DFT results

## Mg2CuInSe4 (magnesium copper indium selenide) in I-42m
PET-OMAD-S (machine-learned potential) results
bulk modulus: 53 GPa

## TaCuGe (tantalum copper germanide) in P4/nmm
SevenNet-l3i5 (machine-learned potential) results
bulk modulus: 169 GPa

## intermetallic FeCo2Sn4 in I4/mmm
r2SCAN results
remark: doubtful
bulk modulus: 96 GPa

## La4C4SO3 in Cm
PBEsol results
bulk modulus: 59 GPa

## AcAgOS in P4/nmm
PBEsol results
bulk modulus: 80 GPa

## intermetallic Ti2Rh in I4/mmm
r2SCAN results
bulk modulus: 174 GPa

## CaMgSe2 (calcium magnesium selenide) in R3m
PBEsol results
bulk modulus: 57 GPa

## A15 Nb3Pt
r2SCAN results
bulk modulus: 218 GPa

## LiAg2NbS4 (lithium silver niobium sulfide) in P-42m
PBEsol results
bulk modulus: 21 GPa

## CsAlC2O6 in R-3
PBEsol results
bulk modulus: 63 GPa

## Hf2CSb in P6_3/mmc
HSE06 results
bulk modulus: 157 GPa

## In5Al3P8 (indium aluminum phosphide) in Cm
MACE-MPA-0 (machine-learned potential) results
bulk modulus: 80 GPa

## Ba2Ca2BiTe2Br in I4/mmm
PBEsol results
bulk modulus: 29 GPa

## intermetallic HfTiInAl in P4mm
PBEsol results
bulk modulus: 112 GPa

## Sn2GeSi7 in Imm2
PET-OMat-S (machine-learned potential) results
bulk modulus: 70 GPa

## intermetallic Ti6Li2ZnSn3 in C2/m
PBEsol results
bulk modulus: 100 GPa